DFT results

reaction [Ga(H$_2$O)$_6$]³⁺ + C$_5$HF$_6$O$_2$⁻ ⇌ [Ga(C$_5$HF$_6$O$_2$)(H$_2$O)$_4$]²⁺ + 2 H$_2$O in aqueous solution, ligand, in any protonation state: hexafluoroacetylacetonate by ωB97M-V/C-PCM//B3LYP-D4 with no outer waters (remark: the same calculation in ωB97M-V/SMD missed its lab check) -> log stability constant (log₁₀ K) at 25 °C 15.3
reaction [SiF$_5$(H$_2$O)]⁻ + F⁻ ⇌ [SiF$_6$]²⁻ + H$_2$O in aqueous solution by r²SCAN-D4/SMD//B3LYP-D4 with 12 explicit outer waters (remark: the same calculation in ωB97M-V/SMD missed its lab check; the method's mean absolute error on like measurements is 1.9 log units) -> log stability constant (log₁₀ K) at 25 °C -0.8
the aqueous equilibrium [Au(H2O)2]⁺ + C3H4N2 ⇌ [Au(C3H4N2)(H2O)]⁺ + H2O, ligand, in any protonation state: imidazole by ωB97M-V/SMD//B3LYP-D4 with 12 explicit outer waters plus a DLPNO-CCSD(T) correction found without them (remark: the same calculation in ωB97M-V/SMD missed its lab check; the method's mean absolute error on like measurements is 2.3 log units) -> log stability constant (log₁₀ K) at 25 °C 11.1
ligand substitution [Al(C$_2$H$_3$O$_2$)$_2$(H$_2$O)$_4$]⁺ + C$_2$H$_3$O$_2$⁻ → [Al(C$_2$H$_3$O$_2$)$_3$(H$_2$O)$_3$] + H$_2$O in aqueous solution, ligand, in any protonation state: acetate by r²SCAN-D4/SMD//B3LYP-D4 with no outer waters (remark: the same calculation in ωB97M-V/SMD missed its lab check; the method's mean absolute error on like measurements is 8.8 log units) -> log stability constant (log₁₀ K) at 25 °C 10.4